Simulation summary

compound & system & theory & remark & result \\
\hline
amorphous Ga-Zn oxide (Ga:Zn = 5:1) & O atom (bonded to 3 Ga; 2.12 Å from the defect) at an O vacancy (charge +2; the missing O was bonded to 2 Ga and 2 Zn; nearest metals Ga at 2.2 Å, Ga at 2.4 Å, Zn at 2.5 Å, Zn at 2.8 Å and Ga at 3.4 Å) & r²SCAN & such values missed their lab check; a learned potential made the glass & quadrupole coupling C_Q of ¹⁷O 5.92 MHz; field-gradient asymmetry η 0.51 \\
amorphous In-Ga mixed oxide with a molar In-to-Ga ratio of 1:2 & O atom (bonded to 3 Ga at 1.83 to 2.13 Å), defect-free, melt-quenched sample 7 & r²SCAN with semicore states & such values missed their lab check; a learned potential made the glass & quadrupole coupling C_Q of ¹⁷O 5.68 MHz \\
amorphous Ga-Zn oxide (Ga:Zn = 1:1) & O atom (bonded to 1 Ga and 2 Zn; 3.70 Å from the defect) at an O vacancy holding one H (charge -1; as H on metal; the missing O was bonded to 2 Ga and 1 Zn; nearest metals Ga at 1.4 Å, Ga at 2.0 Å, Zn at 2.0 Å, Ga at 3.3 Å and Ga at 3.5 Å) & HSE06 on r²SCAN geometries & such values missed their lab check; a learned potential made the glass; metals trap two of the electrons; includes a lasting rearrangement of the glass & quadrupole coupling C_Q of ¹⁷O 4.21 MHz \\
amorphous Ga2O3 & O atom (bonded to 3 Ga; 3.32 Å from the defect) at interstitial H (charge -1; as a hydroxyl; nearest metals Ga at 2.4 Å, Ga at 2.5 Å, Ga at 2.8 Å, Ga at 3.0 Å and Ga at 3.0 Å) & r²SCAN & such values missed their lab check; a learned potential made the glass; metals trap two of the electrons; includes a lasting rearrangement of the glass & quadrupole coupling C_Q of ¹⁷O 6.41 MHz; field-gradient asymmetry η 0.29 \\
amorphous In-Zn mixed oxide with a molar In-to-Zn ratio of 1:3 & O atom (bonded to 3 In and 1 Zn; 2.89 Å from the defect) at an O vacancy with one H 2.5 Å away (charge -1; as H on metal; the missing O was bonded to 1 In and 3 Zn; the metals nearest to the vacant site are Zn at 1.5 Å, Zn at 1.7 Å, In at 2.1 Å, Zn at 2.1 Å and Zn at 3.1 Å) & LAK on r²SCAN geometries & such values missed their lab check; a learned potential made the glass; it may ionize in a larger cell; metals trap two of the electrons, and in HSE06 such forms are almost never as stable as charge +1 & quadrupole coupling C_Q of ¹⁷O -2.65 MHz \\
amorphous In-Zn mixed oxide with a molar In-to-Zn ratio of 2:1 & O atom (bonded to 3 In and 1 Zn; 3.29 Å from the defect) at an O vacancy holding one H (charge +1; as H on metal; the missing O was bonded to 4 In; nearest metals In at 1.9 Å, In at 2.4 Å, In at 2.4 Å, In at 2.8 Å and Zn at 3.5 Å) & LAK on r²SCAN geometries & such values missed their lab check; a learned potential made the glass & quadrupole coupling C_Q of ¹⁷O 1.60 MHz \\
amorphous In2O3 & O atom (bonded to 3 In; 2.20 Å from the defect) at interstitial H (charge -1; as a hydroxyl; nearest metals In at 2.7 Å, In at 2.8 Å, In at 2.9 Å, In at 3.2 Å and In at 3.7 Å) & r²SCAN & such values missed their lab check; a learned potential made the glass; metals trap two of the electrons, and in HSE06 such forms are almost never as stable as charge +1 & quadrupole coupling C_Q of ¹⁷O 4.64 MHz; field-gradient asymmetry η 0.67 \\
amorphous In-Ga-Zn oxide (In:Ga:Zn = 1:1:4) & O atom (bonded to 1 Ga and 3 Zn; 3.86 Å from the defect) at an O vacancy holding two H (charge +2; as one H on metal and a hydroxyl; the missing O was bonded to 1 In, 1 Ga and 2 Zn; nearest metals Ga at 1.9 Å, Zn at 2.0 Å, In at 2.6 Å, Ga at 3.3 Å and Zn at 3.5 Å) & LAK on r²SCAN geometries & such values missed their lab check; a learned potential made the glass; the structure isn't a minimum in HSE06; the sign means little, as η is near 1 & quadrupole coupling C_Q of ¹⁷O 1.36 MHz \\
amorphous phase of In-Ga-Zn-O with 1:1:2 cation stoichiometry & O atom (bonded to 1 In, 1 Ga and 1 Zn; 3.33 Å from the defect) at an O vacancy holding one H (charge -1; as H on metal; the missing O was bonded to 1 Ga and 2 Zn; nearest metals Zn at 1.6 Å, Ga at 1.7 Å, Zn at 2.1 Å, Zn at 3.2 Å and Ga at 3.3 Å) & HSE06 on r²SCAN geometries & such values missed their lab check; a learned potential made the glass; it may ionize in a larger cell; metals trap two of the electrons, and in HSE06 such forms are almost never as stable as charge +1; the sign means little, as η is near 1 & quadrupole coupling C_Q of ¹⁷O -5.05 MHz \\
amorphous In-Zn mixed oxide with a molar In-to-Zn ratio of 5:1 & O atom (bonded to 4 In; 2.71 Å from the defect) at an O vacancy holding two H (charge 0; as two H on metals; the missing O was bonded to 3 In; nearest metals In at 1.8 Å, In at 2.3 Å, In at 2.4 Å, In at 3.1 Å and In at 3.3 Å) & LAK on r²SCAN geometries & such values missed their lab check; a learned potential made the glass & quadrupole coupling C_Q of ¹⁷O 2.39 MHz \\
amorphous In-Zn oxide (In:Zn = 1:2) & O atom (bonded to 1 In and 3 Zn; 3.14 Å from the defect) at an O vacancy holding one H (charge -1; as H on metal; the missing O was bonded to 3 Zn; nearest metals Zn at 1.7 Å, Zn at 1.7 Å, Zn at 2.8 Å, Zn at 3.1 Å and In at 3.1 Å) & LAK on r²SCAN geometries & such values missed their lab check; a learned potential made the glass; it may ionize in a larger cell; metals trap two of the electrons, and in HSE06 such forms are almost never as stable as charge +1; includes a lasting rearrangement of the glass & quadrupole coupling C_Q of ¹⁷O 1.62 MHz \\
amorphous In-Ga mixed oxide with a molar In-to-Ga ratio of 1:5 & O atom (bonded to 3 Ga at 1.87 to 1.91 Å), defect-free, melt-quenched sample 3 & r²SCAN with semicore states & such values missed their lab check; a learned potential made the glass & quadrupole coupling C_Q of ¹⁷O 5.99 MHz \\
amorphous In-Ga-Zn oxide (In:Ga:Zn = 4:1:1) & O atom (bonded to 2 In, 1 Ga and 1 Zn; 2.91 Å from the defect) at interstitial H (charge -1; as a hydroxyl; nearest metals In at 2.6 Å, In at 2.7 Å, In at 2.7 Å, In at 2.7 Å and In at 2.7 Å) & LAK on r²SCAN geometries & such values missed their lab check; a learned potential made the glass; the structure isn't a minimum in HSE06; it may ionize in a larger cell; metals trap two of the electrons, and in HSE06 such forms are almost never as stable as charge +1 & quadrupole coupling C_Q of ¹⁷O -2.49 MHz \\
amorphous phase of In-Ga-Zn-O with 2:3:1 cation stoichiometry & O atom (bonded to 2 Ga and 1 Zn at 1.88 to 1.98 Å), defect-free, melt-quenched sample 8 & LAK on r²SCAN geometries & such values missed their lab check; a learned potential made the glass & quadrupole coupling C_Q of ¹⁷O 4.97 MHz \\
amorphous phase of In-Ga-Zn-O with 1:3:6 cation stoichiometry & O atom (bonded to 1 In and 3 Zn; 3.17 Å from the defect) at interstitial H (charge +1; as a hydroxyl; nearest metals Ga at 2.4 Å, Zn at 2.6 Å, Zn at 2.6 Å, Ga at 2.8 Å and Zn at 3.1 Å) & LAK on r²SCAN geometries & such values missed their lab check; a learned potential made the glass; the sign means little, as η is near 1 & quadrupole coupling C_Q of ¹⁷O 1.53 MHz \\
amorphous phase of In-Ga-Zn-O with 5:1:6 cation stoichiometry & O atom (bonded to 1 In, 1 Ga and 2 Zn; 2.68 Å from the defect) at an O vacancy holding one H (charge -1; as H on metal; the missing O was bonded to 2 In and 2 Zn; nearest metals Zn at 1.8 Å, In at 1.9 Å, In at 1.9 Å, Zn at 2.5 Å and Zn at 3.1 Å) & r²SCAN & such values missed their lab check; a learned potential made the glass; the structure isn't a minimum in HSE06; metals trap two of the electrons, and in HSE06 such forms are almost never as stable as charge +1 & quadrupole coupling C_Q of ¹⁷O 2.21 MHz; field-gradient asymmetry η 0.23 \\